Formula & Symmetry & System & Method & Remark & Result \\
\hline
monoclinic HfO$_2$ & - & Zr$_\text{Hf}$–Va$_\text{O}$ pair, charge +1, spin 1/2, on the O site with 3 Hf at a mean 2.08 Å, about C1 symmetry, nucleus: O with 3 Hf at 2.06 to 2.10 Å, 3.62 Å from the atom with the most spin & HSE & - & ¹⁷O HFC principal value A$_{ii}$ (lowest in magnitude) -7.04 MHz; oxygen-17 hyperfine interaction tensor eigenvalue with the middle absolute value -7.24 MHz; largest-magnitude principal value of the ¹⁷O hyperfine tensor -16.0 MHz; core-polarization contribution to the ¹⁷O isotropic hyperfine coupling constant 2.17 MHz \\
HfZrO$_4$ & No. 7 & Sr$_\text{Hf}$ center, net magnetization 1 μB (q = -1), 0 μB (q = -2) & r²SCAN & one charge is never the lowest (negative U); from an extrapolated curve; such values missed their lab check & ΔE$_{rel}$ at q = -1, initial geometry q = -2 0.93 eV; Huang-Rhys parameter for charge state -1, from the relaxed geometry of charge state -2 27 \\